When Cr2Rh9Pt (space group #2) is calculated with r²SCAN, the electronic density of states at the Fermi level N(EF) is 1.02 per eV per atom.
We ran r²SCAN on Ni7Pt4 (space group P-1) and found that its electronic density of states at the Fermi level N(EF) is 0.93 per eV per atom.